DFT results

We ran DFT-r2SCAN on orthorhombic TiRhSi [Pnma] and found that its mass per unit volume is 6.91 g/cm^3, its energy relative to the most stable decomposition products is -87 meV atom⁻¹, its atomisation energy per atom is 5.94 eV per atom and its electronic density of states at the Fermi level N(E_F) is 0.85 per eV per atom.

When orthorhombic Mo2NiB2 [Immm] is calculated with DFT-r2SCAN, the mass per unit volume is 8.85 g/cm^3, the energy relative to the most stable decomposition products is -24 meV atom⁻¹, the atomisation energy per atom is 6.14 eV per atom and the electronic density of states at the Fermi level N(E_F) is 0.35 per eV per atom. Experiment gives Mo2NiB2 (Immm) a density of 8.4 g/cm³.

When orthorhombic ScAsTe4 [Cmc2_1] (nonmagnetic calculation) is calculated with rev-vdW-DF2, the mass per unit volume is 5.98 g/cm^3 and the electronic density of states at the Fermi level N(E_F) is 0.053 per eV per atom.

We ran r²SCAN+U on orthorhombic Ba2CeMnO5 [Cmc2_1] and found that its mass per unit volume is 6.11 g/cm^3 and its energy relative to the most stable decomposition products is 59 meV atom⁻¹.

We ran DFT-r2SCAN on Ti6C5 [C2/m] and found that its mass per unit volume is 4.75 g/cm^3, its atomisation energy per atom is 6.95 eV per atom and its electronic density of states at the Fermi level N(E_F) is 0.331 per eV per atom.

We ran DFT-r2SCAN on rhombohedral Pd3Pb2S2 [R-3m] and found that its mass per unit volume is 9.09 g/cm^3, its energy relative to the most stable decomposition products is 9 meV atom⁻¹, its atomisation energy per atom is 3.89 eV per atom and its electronic density of states at the Fermi level N(E_F) is 0.26 per eV per atom. Experiment gives Pd3Pb2S2 (laflammeite, monoclinic) a density of 9.41 g/cm³ (natural mineral, calculated from X-ray cell).

We ran DFT-r2SCAN on tetragonal MgIn2SnAs4 [I-42m] and found that its mass per unit volume is 4.97 g/cm^3, its energy relative to the most stable decomposition products is 0 meV atom⁻¹ and its atomisation energy per atom is 3.06 eV per atom.

When tetragonal Ga4SnSb2Te [I-42m] is calculated with r²SCAN+rVV10, the mass per unit volume is 5.50 g/cm^3, the energy relative to the most stable decomposition products is 20 meV atom⁻¹ and the atomisation energy per atom is 3.13 eV per atom.

When rhombohedral CaNiO2 [R-3m] is calculated with r²SCAN+U, the mass per unit volume is 4.88 g/cm^3 and the energy relative to the most stable decomposition products is 57 meV atom⁻¹.

When rhombohedral HgTaTe2 [R-3m] is calculated with r²SCAN+rVV10, the mass per unit volume is 9.41 g/cm^3, the energy relative to the most stable decomposition products is 65 meV atom⁻¹, the atomisation energy per atom is 3.78 eV per atom and the electronic density of states at the Fermi level N(E_F) is 0.47 per eV per atom.

When La2Pt3Si [Pmc21] is calculated with revTPSS, the mass per unit volume is 11.96 g/cm^3 and the electronic density of states at the Fermi level N(E_F) is 0.61 per eV per atom.

We ran DFT-r2SCAN on orthorhombic Sc2Ni3Si4 [Cmce] and found that its mass per unit volume is 5.20 g/cm^3, its energy relative to the most stable decomposition products is 25 meV atom⁻¹, its atomisation energy per atom is 5.29 eV per atom and its electronic density of states at the Fermi level N(E_F) is 0.46 per eV per atom.

When Sc2Rh5ZnB2 [P4/mbm] is calculated with DFT-r2SCAN, the mass per unit volume is 8.78 g/cm^3, the energy relative to the most stable decomposition products is -95 meV atom⁻¹, the atomisation energy per atom is 5.80 eV per atom and the electronic density of states at the Fermi level N(E_F) is 0.45 per eV per atom.

We ran DFT-r2SCAN on orthorhombic Ga2AlN3 [Cmc2_1] and found that its mass per unit volume is 5.22 g/cm^3, its energy relative to the most stable decomposition products is 1 meV atom⁻¹ and its atomisation energy per atom is 4.92 eV per atom.

When orthorhombic CsCdInF6 [Imma] is calculated with DFT-r2SCAN, the mass per unit volume is 4.53 g/cm^3, the energy relative to the most stable decomposition products is 26 meV atom⁻¹ and the atomisation energy per atom is 3.82 eV per atom.

We ran DFT-r2SCAN on tetragonal TiTaSb [I4/mmm] and found that its mass per unit volume is 10.02 g/cm^3, its atomisation energy per atom is 5.23 eV per atom and its electronic density of states at the Fermi level N(E_F) is 0.552 per eV per atom.